Computed values

According to a search for surface states (r2SCAN), YAsO4 (P4/nbm) has a calculated band gap narrowing due to unoccupied surface states of 0.00 eV, a calculated extent of occupied surface states into the band gap of 0.00 eV and a calculated energy range of the band gap covered by surface states of 0.00 eV.
According to a search for surface states (r2SCAN), chalcopyrite magnesium silicon arsenide (I-42d) (remark: may differ on a face or cut of like energy) has a calculated band gap narrowing due to unoccupied surface states of 0.43 eV, a calculated extent of occupied surface states into the band gap of 0.00 eV and a calculated energy range of the band gap covered by surface states of 0.43 eV.
According to a search for surface states (r2SCAN), Ca3CdMgO5 (P3m1) (remark: a learned potential puts a cut that couldn't be used 0.39 J/m² lower) has a calculated band gap narrowing due to unoccupied surface states of 0.16 eV, a calculated extent of occupied surface states into the band gap of 0.00 eV and a calculated energy range of the band gap covered by surface states of 0.16 eV.
According to a search for surface states (r2SCAN+rVV10), As2In6SSe5 (P1) has a calculated band gap narrowing due to unoccupied surface states of 0.00 eV, a calculated extent of occupied surface states into the band gap of 0.00 eV and a calculated energy range of the band gap covered by surface states of 0.00 eV.
At the a search for surface states (r2SCAN) level, CdGeIn2N4 (I-42m) (remark: may differ on a face or cut of like energy) shows a calculated band gap narrowing due to unoccupied surface states of 0.00 eV, a calculated extent of occupied surface states into the band gap of 0.16 eV and a calculated energy range of the band gap covered by surface states of 0.16 eV.
At the a search for surface states (r2SCAN+rVV10) level, Ag2CdGeSe3Te (Cm) (remark: may differ on a face or cut of like energy; a learned potential puts a cut that couldn't be used 0.07 J/m² lower; a narrow gap among heavy atoms, without spin-orbit coupling) shows a calculated band gap narrowing due to unoccupied surface states of 0.00 eV, a calculated extent of occupied surface states into the band gap of 0.00 eV and a calculated energy range of the band gap covered by surface states of 0.00 eV.
According to a search for surface states (r2SCAN), BeO9Si4 (C2) (remark: may differ on a face or cut of like energy) has a calculated band gap narrowing due to unoccupied surface states of 1.52 eV, a calculated extent of occupied surface states into the band gap of 1.04 eV and a calculated energy range of the band gap covered by surface states of 2.56 eV.
According to a search for surface states (r2SCAN+rVV10), AgAlBeMgTe4 (I-4) has a calculated band gap narrowing due to unoccupied surface states of 0.46 eV, a calculated extent of occupied surface states into the band gap of 0.09 eV and a calculated energy range of the band gap covered by surface states of 0.55 eV.
According to a search for surface states (r2SCAN+rVV10), Cl3GeTl (P2_1/m) (remark: may differ on a face or cut of like energy) has a calculated band gap narrowing due to unoccupied surface states of 0.00 eV, a calculated extent of occupied surface states into the band gap of 0.00 eV and a calculated energy range of the band gap covered by surface states of 0.00 eV.
At the a search for surface states (r2SCAN) level, cadmium silicon arsenide (CdSiAs2) (Pna2_1) (remark: may differ on a face or cut of like energy) shows a calculated band gap narrowing due to unoccupied surface states of 0.03 eV, a calculated extent of occupied surface states into the band gap of 0.00 eV and a calculated energy range of the band gap covered by surface states of 0.03 eV.
According to a search for surface states (r2SCAN), NaCl-type strontium oxide has a calculated band gap narrowing due to unoccupied surface states of 0.61 eV, a calculated extent of occupied surface states into the band gap of 0.19 eV and a calculated energy range of the band gap covered by surface states of 0.80 eV.
At the a search for surface states (r2SCAN) level, anti-bixbyite zinc nitride shows a calculated band gap narrowing due to unoccupied surface states of 0.00 eV, a calculated extent of occupied surface states into the band gap of 0.00 eV and a calculated energy range of the band gap covered by surface states of 0.00 eV.
At the a search for surface states (r2SCAN+rVV10) level, lead iodide (PbI2) (Pnnm) (remark: may differ on a face or cut of like energy) shows a calculated band gap narrowing due to unoccupied surface states of 0.00 eV, a calculated extent of occupied surface states into the band gap of 0.12 eV and a calculated energy range of the band gap covered by surface states of 0.12 eV.
At the a search for surface states (r2SCAN+rVV10) level, CaPbS2 (Fd-3m) shows a calculated band gap narrowing due to unoccupied surface states of 0.00 eV, a calculated extent of occupied surface states into the band gap of 0.00 eV and a calculated energy range of the band gap covered by surface states of 0.00 eV.
At the a search for surface states (r2SCAN) level, AsInMg4Te4 (Cmc2_1) (remark: may differ on a face or cut of like energy) shows a calculated band gap narrowing due to unoccupied surface states of 0.00 eV, a calculated extent of occupied surface states into the band gap of 0.00 eV and a calculated energy range of the band gap covered by surface states of 0.00 eV.
At the a search for surface states (r2SCAN) level, CdZnSi2As4 (I-4) (remark: may differ on a face or cut of like energy) shows a calculated band gap narrowing due to unoccupied surface states of 0.52 eV, a calculated extent of occupied surface states into the band gap of 0.00 eV and a calculated energy range of the band gap covered by surface states of 0.52 eV.